{"formula": "Si₂GeSn", "sg": "R3̄m, #166", "case": "Sb substitutional on Si (next to 3 Ge and 1 Sn), 1 of 16 replaced", "xc": "HSE06", "electronic density of states near the Fermi level (within about 0.4 eV) [states/eV per atom]": 0.149}
{"formula": "Ta₄Co₃Ru₅Al₄", "sg": "P4̄3m, #215", "xc": "r2SCAN+SOC", "electronic density of states near the Fermi level (within about 0.4 eV) [states/eV per atom]": 0.255, "maximum atom-resolved spin moment [μB]": 1.178, "maximum absolute m_orb over all atomic sites [μB]": 0.043}
{"formula": "RuCoAg2", "sg": "P-3m1", "case": "Mg substituting for Ag (next to 9 Ag and 3 Ru), 25% Mg", "xc": "MS-PBEl", "electronic density of states near the Fermi level (within about 0.4 eV) [states/eV per atom]": 0.730, "spin polarization P close to the Fermi level [%]": -20.82, "net spin magnetic moment per cell [μB]": 5.625, "maximum atom-resolved spin moment [μB]": 2.002}
{"formula": "PtCu₂Ni₄", "sg": "P1̄, #2", "xc": "HSE06", "electronic density of states near the Fermi level (within about 0.4 eV) [states/eV per atom]": 0.256, "spin polarization P close to the Fermi level [%]": -13.17, "maximum atom-resolved spin moment [μB]": 0.935}
{"formula": "ZrTi7N8", "sg": "Cmmm", "case": "S substituting for N (site 1 of 3), 1 in 16", "xc": "r2SCAN", "electronic density of states near the Fermi level (within about 0.4 eV) [states/eV per atom]": 0.411}
{"formula": "Ca₄CuGa", "sg": "I422, #97", "case": "neutral missing Cu atom, 24-site supercell", "xc": "HSE06", "electronic density of states near the Fermi level (within about 0.4 eV) [states/eV per atom]": 0.688}
{"formula": "Pt2Si3", "sg": "P63/mmc", "case": "Ni substituting for Pt, 1 in 16", "xc": "r2SCAN+rVV10", "electronic density of states near the Fermi level (within about 0.4 eV) [states/eV per atom]": 0.259}
{"formula": "LaIrIn₄", "sg": "Pmma, #51", "xc": "TM", "remark": "doubtful: the average over energy may be far from the value at the Fermi level itself, and can even change the other way", "electronic density of states near the Fermi level (within about 0.4 eV) [states/eV per atom]": 0.422}
{"formula": "Ti2GaC MAX phase", "sg": "P63/mmc", "case": "W substituting for Ga, 1 in 8", "xc": "r2SCAN", "electronic density of states near the Fermi level (within about 0.4 eV) [states/eV per atom]": 0.495}
{"formula": "Fe₆IrAl", "sg": "C2/m, #12", "xc": "HSE06", "electronic density of states near the Fermi level (within about 0.4 eV) [states/eV per atom]": 0.250, "spin polarization P close to the Fermi level [%]": 2.70, "maximum atom-resolved spin moment [μB]": 3.295}
{"formula": "Hf₅Sn₃", "sg": "P6₃/mcm, #193", "case": "Sc substitutional on Hf (8-fold site), 1 of 20 replaced", "xc": "PBEsol", "electronic density of states near the Fermi level (within about 0.4 eV) [states/eV per atom]": 0.617}
{"formula": "LaPdCd", "sg": "P31m, #157", "xc": "MS-PBEl", "electronic density of states near the Fermi level (within about 0.4 eV) [states/eV per atom]": 0.689}
{"formula": "CaPtPdGa2", "sg": "I-4m2", "case": "neutral Ca vacancy, 25-atom cell", "xc": "SCAN+rVV10", "electronic density of states near the Fermi level (within about 0.4 eV) [states/eV per atom]": 0.419}
{"formula": "CrPt₄", "sg": "C2/m, #12", "case": "Zn substitutional on Pt (site 1 of 2), 1 of 24 replaced", "xc": "r2SCAN", "electronic density of states near the Fermi level (within about 0.4 eV) [states/eV per atom]": 1.019, "spin polarization P close to the Fermi level [%]": 0.37, "net spin magnetic moment per cell [μB]": 0.516, "maximum atom-resolved spin moment [μB]": 3.174}
{"formula": "Ti₃Pt", "sg": "Pm3̄n, #223", "xc": "mBEEF", "electronic density of states near the Fermi level (within about 0.4 eV) [states/eV per atom]": 1.208}
{"formula": "MnFe₃Si₈", "sg": "P4/mmm, #123", "xc": "MVS", "electronic density of states near the Fermi level (within about 0.4 eV) [states/eV per atom]": 0.402, "spin polarization P close to the Fermi level [%]": 8.52, "maximum atom-resolved spin moment [μB]": 0.718}
{"formula": "Sc₄CBiPb", "sg": "Cmcm, #63", "xc": "HSE06", "electronic density of states near the Fermi level (within about 0.4 eV) [states/eV per atom]": 0.516, "formation energy referenced to the I4/mmm phases of Sc₄CPb₂ and Sc₄CBi₂ [meV/atom]": -5.194}
{"formula": "L10 NiFe", "case": "vanadium substitutional on Ni, with 6.25% vanadium", "xc": "PBEsol", "remark": "doubtful", "electronic density of states near the Fermi level (within about 0.4 eV) [states/eV per atom]": 0.890, "spin polarization P close to the Fermi level [%]": -21.34, "net spin magnetic moment per cell [μB]": 46.55, "maximum atom-resolved spin moment [μB]": 2.533}
{"formula": "Pt₂AuCu₅", "sg": "I4/mmm, #139", "xc": "TASK", "electronic density of states near the Fermi level (within about 0.4 eV) [states/eV per atom]": 0.342}
{"formula": "VCuGa₂", "sg": "P4/mmm, #123", "xc": "SOGGA", "electronic density of states near the Fermi level (within about 0.4 eV) [states/eV per atom]": 0.447}
{"formula": "TiNiSi₄", "sg": "C2/m, #12", "case": "neutral Ti on the Ni site, 36-site supercell", "xc": "LDA", "electronic density of states near the Fermi level (within about 0.4 eV) [states/eV per atom]": 0.373}
{"formula": "Au₈Ag₃In₂", "sg": "Cmmm, #65", "xc": "rev-vdW-DF2", "remark": "doubtful", "electronic density of states near the Fermi level (within about 0.4 eV) [states/eV per atom]": 0.308}
{"formula": "Hf₃ZrTi₄Mn₄Ru₄", "sg": "P4̄3m, #215", "xc": "PBEsol", "electronic density of states near the Fermi level (within about 0.4 eV) [states/eV per atom]": 0.847, "spin polarization P close to the Fermi level [%]": -21.22, "maximum atom-resolved spin moment [μB]": 0.408, "magnetocrystalline anisotropy energy (MAE, easy axis positive) [meV/atom]": 0.000, "magnetocrystalline anisotropy energy per unit volume (positive values favor an easy axis) [MJ/m³]": 0.000, "orbital moment m_orb of the most strongly magnetic element [μB]": 0.013}
{"formula": "TaW3SSe7", "sg": "Cm", "case": "neutral Se vacancy (site 3 of 7), 24-atom cell", "xc": "HSE12s", "electronic density of states near the Fermi level (within about 0.4 eV) [states/eV per atom]": 0.078}